[WC] SnSi4C5 in Cm: computed band gap = 1.0 eV
[PBE+D3(BJ)] Sb2Se2Te in R-3m, 2D sheet, 1 layer thick: ionization energy = 5.4 eV
[PBE] Ta3Ge2Si4 in C2, neutral Ge(Si) defect (next to 2 Ge, 7 Si and 5 Ta), 27-atom simulation cell: mean outward shift of the defect site's first shell of neighbours = 0.016 Å, largest shift of a host atom = 0.035 Å
[r²SCAN] Si3C in R3m: density of states within about 0.4 eV of the Fermi level = 0.162 states/eV per atom